Compound; Theory; Remark; Log10 of an upper bound on the high-pressure rate constant in s⁻¹ (200 °C); Log10 of an upper bound on the high-pressure rate constant in s⁻¹ (300 °C); Log10 of an upper bound on the high-pressure rate constant in s⁻¹ (400 °C)
the gas-phase reaction Hf(iPr)(NMe2)3 → Hf(NMe2)3 + iPr; a collision-limit estimate on ωB97M-V//PBE0-D3(BJ); not checked against measurements; -13.0; -7.3; -3.3